Simulation summary

* orthorhombic Cd$_5$Zn(SH)S$_5$Cl (space group Cmc2$_1$, no. 36): HSE06+D3 volume per atom 22 Å^3/atom
* monoclinic Zr$_2$GeO$_6$ (space group C2/c, no. 15): r2SCAN volume per atom 11 Å^3/atom
* trigonal GaAl$_3$N$_4$ (space group P3m1, no. 156): r2SCAN volume per atom 11 Å^3/atom
* trigonal MnPt$_3$Se$_7$ (space group P$\bar{3}$, no. 147): r2SCAN+rVV10 volume per atom 21 Å^3/atom
* K2Nb(O2)F5 (space group Cmcm): r2SCAN+rVV10 volume per atom 15 Å^3/atom
* CoMn7O8 (space group F-43m): r2SCAN volume per atom 13 Å^3/atom
* tetragonal Th$_2$Bi (space group I4/mmm, no. 139): r2SCAN+rVV10 volume per atom 32 Å^3/atom
* orthorhombic Sc$_2$Pd$_8$Si$_3$As$_2$ (space group Cmce, no. 64): r2SCAN volume per atom 16 Å^3/atom
* tetragonal Ni$_2$BiTe (space group P4mm, no. 99): r2SCAN volume per atom 21 Å^3/atom
* orthorhombic BaPoO$_3$ (space group Pnma, no. 62): r2SCAN volume per atom 17 Å^3/atom
* monoclinic La$_5$BiTi$_6$Sb$_6$O$_{36}$ (space group C2, no. 5): HSE06 volume per atom 13 Å^3/atom
* orthorhombic K$_2$BaGa$_4$Si$_8$Te$_{24}$ (space group P222, no. 16): r2SCAN+rVV10 volume per atom 35 Å^3/atom
* V2W4O17 (space group C2/m): r2SCAN volume per atom 14 Å^3/atom
* tetragonal Ni$_2$ZnGe$_3$ (space group P$\bar{4}$m2, no. 115): r2SCAN volume per atom 15 Å^3/atom
* orthorhombic Re$_3$Al$_2$Si$_4$ (space group Fmmm, no. 69): r2SCAN volume per atom 13 Å^3/atom
* Gd2Pd2O7 (space group Imma): r2SCAN volume per atom 12 Å^3/atom